First-principles data

| formula | symmetry | case | theory | remark | result |
|---|---|---|---|---|---|
| an SnS-type monolayer of PbSnTe2 (Sn and Te above, Pb and Te below) | - | in a form with no polar shift, on its own relaxed lattice | DFT-PBEsol | not checked against measurements; it has no polar well | relative energy E_rel with the polar configuration as reference 0.00 meV per 4-atom cell |
| bare Si(100) p(2×2) surface with tilted dimers | - | N atom (in C8H21N2Si; bonded to H, C and Si) of reacted SiH2(NHtBu)2 (split into C8H21N2Si (on Si) and H (on Si)), 0.42 nm⁻² coverage | r2SCAN ΔSCF on r2SCAN+rVV10 geometries | not checked against measurements; other products may be lower | core-level N 1s binding-energy shift (relative to N bonded to H, C and Si in gaseous SiH2(NHtBu)2) 0.30 eV; initial-state part of the N 1s shift (relative to N bonded to H, C and Si in gaseous SiH2(NHtBu)2) 1.79 eV; final-state (screening) part of the N 1s shift (relative to N bonded to H, C and Si in gaseous SiH2(NHtBu)2) -1.49 eV |
| R3m InGaZnO4 with 11.1% of the Zn atoms replaced by Ce (1.4×10²¹ cm⁻³) | - | layered crystal, Ga and Zn never sharing a layer, neutral dopant supercell, cell not relaxed after doping (undoped r2SCAN lattice), m site | DFT-r2SCAN | not checked against measurements; the cell's shape limits the site symmetry | mean nearest-neighbour distance of cerium 2.213 Å; distance from Ce to its closest neighboring atom 2.173 Å; longest Ce nearest-neighbor bond length 2.228 Å; shift of Ce away from its nominal lattice site 0.09 Å; mean undoped-host bond length at the substitution site 1.987 Å |
| gaseous MoH2Cl2 | - | - | ωB97M-V//ωB97X-D3(BJ) | - | multiplicity of the electronic ground state 3 |
| the second transition state in the aqueous oxidation of the Si-Si bond of SiF3-SiH3 (a cluster model of silicon) by H2O2 with HCl | - | 3 further explicit waters, etchant at 1 mol/L, its parts already together, multistep oxidation; at this point: 2 Si-O bonds form, Si-Si breaks and O-O breaks | B3LYP-D4/C-PCM | - | Si–Si distance to the leaving group 2.408 Å; imaginary frequency magnitude 316 cm^-1; incipient Si–O bond length 2.823 Å; entering group–reaction centre–leaving group angle 107 ° |
| amorphous GeSe2 | - | reaction Ge-Se + H2S → Ge-SH + H-Se of one molecule with one Ge-Se bond, at one 2.39 Å bond picked as typical, with the attacked Ge bonded to 4 Se, and the leaving Se to 1 Se and 1 Ge at an angle of 102° to the bond | PBE0-D3(BJ) on r2SCAN+rVV10 geometries | barely checked against measurements; a learned potential made the glass; probably about 0.2 eV too low, to judge by coupled cluster on molecules; the highest of 3 saddles; includes a lasting rearrangement of the glass | transition-state energy relative to the gas-phase molecule and pristine glass 1.36 eV |
| monoclinic HfO2 | P2_1/c, #14 | In replacing Hf complexed with S replacing O, charge 0, spin 1/2, on the O site with 3 Hf at a mean 2.08 Å, about C1 symmetry, nucleus: Hf with 6 O at 2.04 to 2.22 Å and 1 S at 2.84 Å, 2.84 Å from the atom with the most spin | DFT-HSE06 | this charge is never the stable one; the isotropic part lacks core polarization | ¹⁷⁷Hf Fermi contact hyperfine interaction 9.56 MHz; ¹⁷⁷Hf anisotropic hyperfine parameter b (A∥ = a + 2b) 3.67 MHz |
| SrZrO3-based perovskite alloy with 1 Na on the Sr sublattice and 1 F on the O sublattice per 8 formula units | - | 0 K clamped monodomain response, lowest-energy atomic arrangement found, zero-stress geometry in Pm, axes apc ≤ bpc ≤ cpc | DFT-PBEsol | the same calculation in r2SCAN+rVV10 missed its lab check; the cell is polar, so this may be a frozen ferroelectric's response; its force constants are noisier than usual | Tr(ε_static)/3 35.4; static κ along the a axis 36.8; εb(0) 33.8; static k value in the c direction 35.7 |
| amorphous-phase HfSiO4 | - | reaction Si-O + NH3 → Si-NH2 + H-O of one molecule with one Si-O bond, one site chosen for a low-lying TS, bond length 1.59 Å, attacked Si neighbors: 4 O, leaving O neighbors: 1 Si + 1 Hf, Si–O–Hf angle: 117° | r2SCAN+rVV10 | a learned potential made the glass; other bonds change too | ZPE correction to the energy of the unreacted molecule next to the bond (relative to the free gas and bare glass) 0.14 eV |
| decomposition Al(CH3)I2* → AlI2* + CH3* on CuAl(001) in its η2 phase (Al/Cu-terminated, axes b < c < a) | - | - | optB88-vdW//rev-vdW-DF2 | the same calculation in rev-vdW-DF2 missed its lab check | energy barrier for the surface reaction from the adsorbed initial state 0.61 eV; TS energy vs. gas-phase reactant -1.76 eV |
| reconstructed amorphous SiO2 with F | - | one impact of a neutral 5 eV O atom, vertical incidence, aimed 0.1 Å from the highest Si, line passing 0.89 Å from an F at z = +0.8 Å and 0.10 Å from an Si at z = −0.4 Å (z up from the top), slab 0 K, depth below the host's top atom, negative above | r2SCAN molecular dynamics | the total energy wasn't well conserved; one trajectory, not a mean; a learned potential made the glass | slab kinetic energy at 66.5 fs 1.06 eV; slab kinetic energy at 92.8 fs 2.43 eV; slab kinetic energy at 118.5 fs 1.87 eV; slab kinetic energy at 156.3 fs 2.33 eV; slab kinetic energy at 198.7 fs 2.55 eV |
| Pt(111) (clean surface) | - | surface Pt atom (bonded to 9 Pt, and to Al of the adsorbate; 0.1 Å above the adsorbate-free surface's top heavy atom; one of 3 alike) beside reacted AlMe3 (split into CH3Al (on Pt) and 2 × CH3 (on Pt)), 0.94 nm⁻² coverage | r2SCAN ΔSCF on r2SCAN+rVV10 geometries | its lab check passed, but had no case like this; other products may be lower | binding energy of the Pt 4f7/2 photoemission line (zero at the Fermi level, calibrated using one measured line) 71.11 eV; Pt 4f7/2 core-level shift with respect to the substrate line 0.05 eV; ΔBE_initial(Pt 4f7/2) vs. substrate peak -0.29 eV; Pt 4f7/2 final-state shift vs. the substrate line 0.34 eV |
| dissociation of adsorbed NH3 into adsorbed NH2 and H on Br-precovered Mo(321) (7.2 Br atoms per nm²) | - | A = 1.11 nm² | harmonic transition-state theory on RPBE//rev-vdW-DF2 | any barrier to entering the layer is left out | log10 of the unblocked reaction probability per gas-surface encounter at 300 °C (no blocking by the layer) -8.2 |
| gaseous MnOBr | - | name: bromooxomanganese | binary-encounter-Bethe (BEB) theory on G0W0 levels//ωB97X-D3(BJ) | not checked against measurements; spin-contaminated | rate coefficient for ionization by electron impact (Maxwell–Boltzmann distribution, k_BT_e = 2 eV) 2.4e-16 m³/s; rate coefficient for ionization by electron impact (Maxwell–Boltzmann distribution, k_BT_e = 3 eV) 2.1e-15 m³/s; rate coefficient for ionization by electron impact (Maxwell–Boltzmann distribution, k_BT_e = 5 eV) 1.3e-14 m³/s; rate coefficient for ionization by electron impact (Maxwell–Boltzmann distribution, k_BT_e = 10 eV) 6.7e-14 m³/s |
| YF3(010) with one added YF3 unit | - | added Y atom (originally bonded to 6 F) carrying 1 Cl (the surface has 1 F fewer), 1.66 nm² cell | r2SCAN+rVV10 | - | Bader net atomic charge (NAC) of Y 2.32 e; Y atom outward displacement -0.04 Å; length of the shortest bond between Y and a surface atom 2.10 Å; number of unbroken bonds between the Y atom and the surface 5 |
| antipolar Pbca-Hf0.5Zr0.5O2 with 6.25% of the host cations replaced by magnesium and 3.12% of the oxygen sites left vacant to compensate | - | Hf15Zr15Mg2O62 SQS supercell, one configuration, matched to the polar phase's (111) plane at +2% biaxial strain, own lowest-energy orientation | DFT (LDA) | not checked against measurements | smallest of the three pseudocubic lattice parameters 5.007 Å; intermediate-length cell edge in the pseudocubic setting 5.079 Å; largest pseudocubic lattice parameter 5.202 Å |